First-principles data

Crystal  Case  Theory  Remark  Result
amorphous InGaZnO4 quenched at 270 K/ps  Zn atom (bonded to 4 O at 1.91 to 2.03 Å), defect-free, quenched sample 2  HSE06 on r2SCAN geometries  such values missed their lab check; a learned potential made the glass  C_Q(⁶⁷Zn) 16.6 MHz
alpha-cristobalite SiO2 (101) surface bearing 4.9 F per square nanometre  etch step (*O)SiF3 + *Si-F → *O-*Si + SiF4(g) (SiF4 leaving, with a neighbour's F; once the site has reacted with 2 HF), 1.63 nm² cell  r2SCAN+rVV10  -  interatomic Si-F distance in the activated complex (bond made by the reaction) 1.73 Å; Si-F separation at the saddle point (bond broken in the reaction) 1.98 Å; Si-O separation at the saddle point (bond broken in the reaction) 1.87 Å; lower bound on the imaginary-mode wavenumber of the transition state 67 cm-1